At the harmonic transition-state theory on rev-vdW-DF2 level, the reaction Ru(C2H5)Cp(CO)2* → Ru(cyclo[CCHCHCHCH])(C2H5)(CO)2* + H* on Ru(10-15) precovered with 8.9 NH per nm² (1.69 nm² of surface per periodic cell) (remark: this method missed its lab check on clean surfaces' barriers; may be too fast, as any rise to the separated fragments isn't counted) shows a log10(k1/s⁻¹), forward step, T = 200 °C of 3.8, a log10(k1/s⁻¹), forward step, T = 300 °C of 5.5, a log10(k1/s⁻¹), forward step, T = 400 °C of 6.8 and a decadic logarithm of the reactive sticking coefficient at 300 °C in the absence of blocking by the layer of -0.5. At the harmonic transition-state theory on r2SCAN+rVV10//rev-vdW-DF2 level, the reaction cyclo[CH(O)CH2CH2CHCHCH]* → cyclo[CH(O)CH2CHCHCHCH]* + H* on Mo(110) (remark: the same calculation in rev-vdW-DF2 missed its lab check on barriers) shows a log10(k1/s⁻¹), forward step, T = 200 °C of 11.6, a log10(k1/s⁻¹), forward step, T = 300 °C of 11.8, a log10(k1/s⁻¹), forward step, T = 400 °C of 12.0 and a log10 of the reverse rate constant in s⁻¹ at 300 °C, per site at unit coverages of 5.0.